Crystal	Space group	Functional	Result
Mn1 Pd9 V2	No. 123	DFT (r2SCAN)	volume 15 Å³/atom
Mg1 Pd12 Ti6	No. 148	DFT (r2SCAN)	net moment 0.0 μB/atom